First-principles data

compound & theory & remark & result \\
\hline
Sn diffusion in bulk hcp Ru & RPBE & the same calculation in r2SCAN missed its lab check & total activation energy for diffusion 4.44 eV \\
P diffusion along the Σ5 (310)[001] symmetric tilt grain boundary in fcc Rh & r2SCAN meta-GGA & this method missed its lab check & E$_a$ along [001], with any defect formation energy included 1.36 eV; E$_a$ along [1$\bar{3}$0], with any defect formation energy included 1.61 eV; activation energy difference relative to bulk diffusion, along the easiest direction -0.71 eV; E$_a$,gb(min) − E$_a$,bulk + ΔE$_{seg}$ -2.50 eV \\
C diffusion along the Σ5(210)[001] STGB in fcc Ir & GGA-PBEsol & the same calculation in r2SCAN missed its lab check & E$_a$ along [001], with any defect formation energy included 1.04 eV; E$_a$ along [1$\bar{2}$0], with any defect formation energy included 1.46 eV; activation energy difference relative to bulk diffusion, along the easiest direction -0.70 eV; E$_a$,gb(min) − E$_a$,bulk + ΔE$_{seg}$ -2.41 eV \\
W diffusion along the Σ5 (001) twist grain boundary in bcc Mo & RPBE & the same calculation in r2SCAN missed its lab check & E$_a$ along [310], with any defect formation energy included 2.44 eV; E$_a$ along [$\bar{1}$30], with any defect formation energy included 2.44 eV; activation energy difference relative to bulk diffusion, along the easiest direction -1.77 eV; E$_a$,gb(min) − E$_a$,bulk + ΔE$_{seg}$ -1.74 eV \\
Ag diffusion along the Σ11 (113)[1$\bar{1}$0] symmetric tilt grain boundary in fcc Cu & RPBE & the same calculation in r2SCAN missed its lab check & E$_a$ along [1$\bar{1}$0], with any defect formation energy included 1.14 eV; E$_a$ along [33$\bar{2}$], with any defect formation energy included 1.49 eV; activation energy difference relative to bulk diffusion, along the easiest direction -0.42 eV; E$_a$,gb(min) − E$_a$,bulk + ΔE$_{seg}$ -0.62 eV \\